First-principles data

1. TaNbAsN (Cm): PET-MAD-S 1.6 (machine-learned potential) bulk modulus 216 GPa
2. MnFeSi2 (P4/mmm): DFT (PBEsol) bulk modulus 254 GPa
3. CoPt7 (Fm-3m): DFT-LDA bulk modulus 297 GPa
4. MnIrPt6 (I4/mmm): SevenNet-l3i5 (machine-learned potential) bulk modulus 270 GPa
5. Au2AgSn4 (R-3m): DFT (PBEsol) bulk modulus 80 GPa
6. TaTi3V6W2 (R-3m), ordered, space group R-3m, 50% unlike pairs: SevenNet-l3i5 (machine-learned potential) bulk modulus 197 GPa
7. Ba2ZrS2Te2 (I4/mmm): SevenNet-0 (machine-learned potential) bulk modulus 38 GPa
8. Hf3NbCN3 (Amm2): r2SCAN meta-GGA (remark: doubtful: two programs disagree under PBEsol) bulk modulus 276 GPa
9. Cd4SSe2Te (P-4m2): Stillinger-Weber (force field) bulk modulus 51 GPa
10. BeCd2SSe2 (Cm): PET-OMat-S+D3(BJ) (machine-learned potential) bulk modulus 61 GPa
11. CoIr3 (Pm-3m): PET-OMat-S (machine-learned potential) bulk modulus 271 GPa
12. PdPtB (Cm): DFT (PBEsol) bulk modulus 222 GPa
13. Pt3Pd4 (R3), in the Pt3Ni4 lattice: r2SCAN meta-GGA bulk modulus 484 GPa
14. Y2PdAu3Ga4 (P-4m2), on the lattice of Y2PdCu3Ga4: DFT (PBEsol) (remark: doubtful: the result may have an error that comes from the set-up or the analysis) bulk modulus 172 GPa
15. MnAl6Si2 (P-62m): HSE06 hybrid DFT bulk modulus 107 GPa
16. Ga4NPAs2 (P-4m2): r2SCAN meta-GGA bulk modulus 93 GPa